bare Ir(111), C atom (in C2H6N; bonded to 3 H and N; one of 2 alike) of reacted Sn(NMe2)4 (split into C6H18N3Sn (on Ir) and C2H6N (on Ir)), coverage 0.98 per nm² by r2SCAN on r2SCAN+rVV10 geometries (remark: other products may be lower) => ground-state QTAIM charge of C 0.34 e, q_Bader(C) with the core hole (hole charge included) -0.74 e, adsorbate's uptake of Bader electrons in response to core ionisation (overstates the charge transfer) 0.69
Mo(110) with one threefold-site O atom per two top-layer Mo atoms (2×1 periodicity), C atom (bonded to 3 H and N; one of 3 alike) of intact adsorbed NMe3, adsorbed at an areal density of 0.89/nm² by r2SCAN on r2SCAN+rVV10 geometries => ground-state QTAIM charge of C 0.29 e, q_Bader(C) with the core hole (hole charge included) -0.80 e, adsorbate's uptake of Bader electrons in response to core ionisation (overstates the charge transfer) 0.28, initial-state ΔBE(C 1s) range across like atoms (max − min) 0.34 eV
hydroxylated monoclinic HfO2(-111), with 2.3 terminal OH and 2.3 bridging OH per nm², C atom (in C11H13Hf; bonded to 3 H and Hf) of the adsorbed product of the step O-H* + HfCp2Me2 → O-Hf(C5H5)2Me* + CH4, coverage 0.76 per nm² by r2SCAN on r2SCAN+rVV10 geometries (remark: the product may have lower forms) => ground-state QTAIM charge of C -0.45 e, q_Bader(C) with the core hole (hole charge included) -1.25 e, adsorbate's uptake of Bader electrons in response to core ionisation (overstates the charge transfer) 0.15
(2×1)-reconstructed Si(100) surface with one Si–OH and one Si–H per dimer, all Si–OH on the same side of the row, C atom (in C5H9N2, which has no bond to the surface; bonded to 3 H and N; C-N 1.46 Å) of reacted 1,3-dimethylimidazol-2-ylidene (turned into C5H9N2 (with H from the slab, with no bond to the surface)), adsorbed at an areal density of 0.85/nm² by r2SCAN on r2SCAN+rVV10 geometries (remark: other products may be lower) => ground-state QTAIM charge of C 0.30 e, q_Bader(C) with the core hole (hole charge included) -0.74 e, adsorbate's uptake of Bader electrons in response to core ionisation (overstates the charge transfer) 0.09